When Bi₂CaMn₂ (space group P-3m1) is calculated with Boltzmann equation in r2SCAN (remark: without scattering by spins), the ratio of the best direction's lattice thermal conductivity to the worst's at 300 K by the Boltzmann equation in r2SCAN is 1.08, the lattice thermal conductivity in its worst direction at 300 K by the Boltzmann equation in r2SCAN is 3.85 W/(m K) and the mean lattice thermal conductivity in r2SCAN at 300 K is 4.06 W/(m K).